[HSE] GaMnF₅ in C2/c, monoclinic: calculated minimum direct energy gap = 4.93 eV
[HSE] C₁₆H₄₀CuN₁₄ in I4/m, tetragonal: calculated minimum direct energy gap = 3.22 eV
[r²SCAN+U] CeAl₂CmO₆ in Imm2, orthorhombic: calculated minimum direct energy gap = 1.99 eV, calculated SOC-corrected band gap = 1.86 eV
[HSE] Ga₂RaPo₄ in I422, tetragonal: calculated minimum direct energy gap = 1.14 eV, calculated SOC-corrected band gap = 0.00 eV
[HSE] SnNpInCl₆ in P3̄1c, trigonal: calculated minimum direct energy gap = 3.46 eV
[HSE] CdSb₂F₈ in C2/m, monoclinic: calculated minimum direct energy gap = 5.53 eV, calculated SOC-corrected band gap = 5.42 eV, calculated direct gap E_g,dir with spin-orbit coupling included = 5.50 eV
[r²SCAN+U] FeCmO3 in Pnma: calculated minimum direct energy gap = 2.57 eV, calculated SOC-corrected band gap = 2.13 eV
[HSE] Pr2ZrSe5 in Pnma (remark: 4f levels left out): calculated minimum direct energy gap = 1.38 eV